Simulation summary

- ZrPdF₆ [R3̄]: r2SCAN net magnetic moment μ 0.00 μB per atom
- barium digermanide (BaGe₂) [Amm2]: a learned potential, which relaxed it where DFT didn't volume after relaxation with a machine-learning potential only 29.84 Å3/atom, energy of formation from structural optimisation using only a machine-learning force field -0.464 eV atom⁻¹, energy above hull after MLIP-only relaxation 119 meV/atom
- Os₃V [P6₃/mmc]: PBE volume per atom 14.1 Å3/atom
- Cu₂PbO₄ [I4₁/a]: PBE volume per atom 12.4 Å3/atom
- NbMnF₆ [P1̄]: r²SCAN+U+rVV10 density 3.96 g/cc, energy above the convex hull of competing phases 1 meV/atom
- TlScLi [P6₃/mmc]: r2SCAN volume per atom 20.6 Å3/atom
- KBaSb [Pnma]: r²SCAN+rVV10 formation energy from the elements -0.98 eV atom⁻¹
- IrTlSe₂ [R3̄m]: r²SCAN+rVV10 volume per atom 22.7 Å3/atom
- Cu₂O₅Se [C2/m]: r²SCAN+rVV10 largest site-resolved magnetic moment 0.64 Bohr magnetons, saturation magnetization 0.00 T, energy by which FM order is favored over the best competing order -15 meV per magnetic atom
- TaSbO4F2 [I212121]: r2SCAN theoretical VBM–CBM gap 3.42 eV
- Pt₂YSi₂ [P4/nmm]: r2SCAN density 10.37 g/cc, energy above the convex hull of competing phases -70 meV/atom, cohesive energy 6.13 eV atom⁻¹, electronic density of states at the Fermi level N(E_F) 0.44 per eV per atom
- Cs4Rb3Ni2F11 [I4/mmm]: r²SCAN+U largest site-resolved magnetic moment 1.73 Bohr magnetons, saturation magnetization 0.00 T, energy by which FM order is favored over the best competing order -49 meV per magnetic atom
- K₃₅F₃₇ [P1̄]: r²SCAN+rVV10 volume per atom 18.4 Å3/atom
- CsNbN2 [I-42d]: r²SCANh net magnetic moment μ 0.00 μB per atom
- ScAgB₄S₈ [C2]: r2SCAN formation energy from the elements -0.69 eV atom⁻¹
- CoCuKSe₂ [I4̄m2]: r2SCAN theoretical VBM–CBM gap 0.56 eV
- ReTlOCl₅ [C2]: r²SCAN+rVV10 largest site-resolved magnetic moment 0.29 Bohr magnetons, saturation magnetization 0.00 T, energy by which FM order is favored over the best competing order -11.9 meV per magnetic atom
- pentaniobium trisilicide (Nb₅Si₃) [I4/mcm], temperature: 1600: PET-MAD average linear CTE (300–1600 K, MD with a universal MLIP) 8.9 ppm/K, α_max − α_min among the a, b and c axes (300 K to 1600 K, uMLIP-MD) 5.8 ppm/K
- Lu₂Gd₇O₃N₇ [R3m]: r2SCAN (remark: the magnetic order is undecided) net magnetic moment μ 2.58 μB per atom
- NiFe2O4 [Imma]: r²SCAN+U volume per atom 10.5 Å3/atom
- VLaKO₄ [P2₁/m]: r²SCAN+rVV10 density 3.99 g/cc, energy above the convex hull of competing phases 197 meV/atom, cohesive energy 5.92 eV atom⁻¹
- Ni₄Mn₂Ba₃As₆ [I4/mmm]: r2SCAN formation energy from the elements -0.82 eV atom⁻¹
- defect chalcopyrite zinc aluminum selenide: r²SCAN+rVV10 density 4.35 g/cc, energy above the convex hull of competing phases -32 meV/atom, cohesive energy 3.83 eV atom⁻¹; vs measured: density = 4.37 g/cm³ (direct experimental density, not x-ray)
- GdBa₂NaS₄ [Fmm2]: r2SCAN volume per atom 29.2 Å3/atom